Simulation summary

wurtzite GaN with In on 16.7% of the cation sites, (0001) film at -2% biaxial strain, one quasi-random Ga40In8N48 cell, single domain; DFT (LDA) (remark: not checked against measurements); C11 364 GPa; C12 162 GPa; C13 112 GPa; C33 412 GPa; C44 82 GPa
wurtzite Al0.67Sc0.33N:Mg (6.25% of cation sites) with compensating N vacancies (2.08% of N sites), no applied stress, one SQS realization with cell contents Al29Sc16Mg3N47, uniformly poled (one domain); DFT (LDA) (remark: not checked against measurements); C11 282 GPa; C12 150 GPa; C13 131 GPa; C33 158 GPa; C44 94 GPa
Mg-Ti co-doped wurtzite AlN with 16.7% Mg and 16.7% Ti on the cation sites, (0001) film, -2% epitaxial strain, one Al32Mg8Ti8N48 SQS supercell, single-domain state; r2SCAN+rVV10 (remark: not checked against measurements); C11 358 GPa; C12 160 GPa; C13 124 GPa; C33 319 GPa; C44 91 GPa
Mg-Hf co-doped wurtzite GaN with 16.7% Mg and 16.7% Hf on the cation sites, (0001) film, +2% epitaxial strain, one Ga32Mg8Hf8N48 SQS supercell, single-domain state; r2SCAN+rVV10 (remark: not checked against measurements); C11 267 GPa; C12 114 GPa; C13 106 GPa; C33 206 GPa; C44 87 GPa